Simulation summary

Q: What does DFT (PBEsol) give for Ni2YSi2 (No. 139) ((110) plane strained biaxially by -2%)?
A: The lowest optical phonon at the zone centre (negative if imaginary) is 117.6 cm⁻¹.